Calculations on a threefold-coordinated Ge atom with one dangling bond and three Ge neighbours, near the interface between Al2O3 and Ge(001) (0.5 Å above the lower Ge(001)/Al2O3 interface, in the Ge, interface 2) with r2SCAN meta-GGA (remark: one site in one model; shallow levels aren't counted) yield a stable charge across the gap of Ge of -1 e.
With HISS, we obtain for a Si dangling bond (backed by two O and one Ge) with added OH near the interface of SiO2 on Ge(001) (a-SiO2 side of interface 2, d = 1.1 Å) (remark: one site in one model; shallow levels aren't counted; a lower structure may be missing) a stable charge across the gap of Ge of 0.00 e.
With HISS, we obtain for an O vacancy near the interface of GeO2 on Ge(001) (0.8 Å into the Ge from interface 2, at a site bonded to 2 Ge) (remark: one site in one model; shallow levels aren't counted) a stable charge across the gap of Ge of 0.00 e.